Q: What does harmonic transition-state theory on rev-vdW-DF2 give for the elementary step *O2 → 2 *O on Rh(111) in the presence of 1.9 adsorbed EtCp per nm² (1.57 nm² surface supercell) (remark: this method missed its lab check on clean surfaces' barriers)?
A: The log10(k1/s⁻¹), forward step, T = 200 °C is 12.4, the log10(k1/s⁻¹), forward step, T = 300 °C is 12.5, the log10(k1/s⁻¹), forward step, T = 400 °C is 12.6 and the log10(k_rev/s⁻¹) at 300 °C, per site at unit coverages is -7.7.